Computed values

r²SCAN gives hydrogen interstitial defect in a-Sn-Zn-O, Sn/Zn = 1/1 (charge: -1, geometry: hydroxyl, O–Zn: 1.96 Å, O–Sn: 2.12 Å, H to next O: 1.75 Å) (remark: a learned potential made the glass; this method's wavenumbers just missed their lab check) a harmonic O-H stretching frequency of 3282 cm-1, an O–H bond length of 0.989 Å and a Bader net charge on hydrogen of 0.62 e.

r²SCAN predicts that hydrogen interstitial defect in a-In-Y-O, In/Y = 5/1 (charge +1, hydroxyl O bonded to In at 2.18, 2.28 and 2.34 Å, next O at 1.47 Å from H) (remark: a learned potential made the glass; this method's wavenumbers just missed their lab check) has a harmonic O-H stretching frequency of 2399 cm-1, an O–H bond length of 1.031 Å and a Bader net charge on hydrogen of 0.62 e.

r²SCAN predicts that H_i defect in amorphous Al-Sn-Zn oxide, cation ratio Al:Sn:Zn = 1:2:4 (charge state -1, H forms a hydroxyl on an O with two Zn neighbours (1.99, 2.01 Å), nearest other O 1.62 Å from H) (remark: a learned potential made the glass; this method's wavenumbers just missed their lab check) has a harmonic O-H stretching frequency of 3230 cm-1, an O–H bond length of 0.987 Å and a Bader net charge on hydrogen of 0.61 e.

r²SCAN predicts that hydrogen interstitial defect in a-In-Sn-O, In/Sn = 1/1 (charge +1, hydroxyl O bonded to In at 2.17, 2.17 and 2.54 Å, next O at 1.69 Å from H) (remark: a learned potential made the glass; this method's wavenumbers just missed their lab check) has a harmonic O-H stretching frequency of 3290 cm-1, an O–H bond length of 0.986 Å and a Bader net charge on hydrogen of 0.60 e.

r²SCAN gives interstitial H in amorphous In-W oxide (In:W = 5:1) (charge +1, as a hydroxyl whose O is bonded to In at 2.20 Å, In at 2.22 Å, In at 2.48 Å, with the next O 1.88 Å from H) (remark: a learned potential made the glass; this method's wavenumbers just missed their lab check) a harmonic O-H stretching frequency of 3490 cm-1, an O–H bond length of 0.979 Å and a Bader net charge on hydrogen of 0.61 e.

r²SCAN gives hydrogen interstitial defect in a-In-Hf-O, In/Hf = 5/1 (charge +1, hydroxyl O bonded to In at 2.24, 2.25 and 2.26 Å, next O at 1.62 Å from H) (remark: a learned potential made the glass; this method's wavenumbers just missed their lab check) a harmonic O-H stretching frequency of 3014 cm-1, an O–H bond length of 1.000 Å and a Bader net charge on hydrogen of 0.63 e.

r²SCAN gives hydrogen interstitial defect in a-In-W-O, In/W = 14/1 (charge +1, hydroxyl O bonded to In at 2.21, 2.29 and 2.31 Å, next O at 1.62 Å from H) (remark: a learned potential made the glass; this method's wavenumbers just missed their lab check) a harmonic O-H stretching frequency of 2825 cm-1, an O–H bond length of 1.011 Å and a Bader net charge on hydrogen of 0.62 e.